Calculated properties

crystal	system	theory	remark	nuclear quadrupole interaction constant C_Q(¹¹⁵In) [MHz]
low-density amorphous InGaZnO$_4$ (4.75 g/cm³)	In atom (bonded to 6 O; to 5 O without the defect; 2.85 Å from the defect) at interstitial H (charge +1; as a hydroxyl; nearest metals In at 2.8 Å, In at 2.8 Å, Ga at 2.8 Å, In at 2.9 Å and Ga at 2.9 Å)	LAK on r2SCAN geometries	such values missed their lab check, which had only other elements; a learned potential made the glass	257